Computed values

With r2SCAN meta-GGA, we obtain for Y17MnZr6O36 in P1 (remark: the magnetic order is undecided) a largest atomic moment of 4.23 μB, a magnetisation of 0.08 T and a lead of parallel spins over the best other order of 0.0 meV per magnetic atom. Calculations on Sn15HfCa8O40 in Cm with HSE06 hybrid DFT yield a volume of 14 Å³/atom. Calculations on ErRhGe in Pnma with r2SCAN meta-GGA (remark: 4f moments left out) yield a net magnetic moment of 0.0 μB/atom. With r2SCAN meta-GGA, we obtain for MnCoGe in Pnma a formation energy of -0.2 eV/atom. With r2SCAN meta-GGA, we obtain for Ga15Cu32NiSc16 in Im-3m (no spin) a volume of 14 Å³/atom. With r2SCAN meta-GGA, we obtain for Co15FeMg16Ge16 in I-42m a bulk modulus of 90 GPa. Calculations on Ga3AuY2 in P3m1 with r2SCAN meta-GGA yield a density of 7.79 g/cm³, an energy above competing phases of 29 meV/atom, a cohesive energy of 4.18 eV/atom and a states at Fermi level of 0.20 per eV per atom. Calculations on strontium aluminate in Pnma with the study of doping limits (r2SCAN, against HSE06's band edges) yield a p-type doping limit above the valence-band top of 1.40 eV and a n-type doping limit below the conduction-band bottom of 1.97 eV. Calculations on Sn2In5Pt2Gd in I-4m2 with r2SCAN meta-GGA yield a largest atomic moment of 7.14 μB, a magnetisation of 0.00 T, a size of the spin polarisation at Fermi level of 0.00 % and a lead of parallel spins over the best other order of -19 meV per magnetic atom. Calculations on a hydrogen interstitial (H(i)) in AlTa3C in Cmcm with r2SCAN meta-GGA yield a change of the cell's net moment with one H atom added of 0.00 μB. Calculations on the (001) surface plane of ZrHf4N4 in I4/m with r2SCAN meta-GGA (remark: on (001), next to Hf) yield a barrier to splitting adsorbed H2 in r2SCAN of 0.47 eV, a barrier to splitting gaseous H2 in r2SCAN of 0.288 eV and a transition-state energy for splitting H2 in r2SCAN of 0.29 eV. Calculations on the (211) surface plane of V3Si2 in P4/mbm with DFT (PBEsol) yield a surface energy of 2.3 J/m2.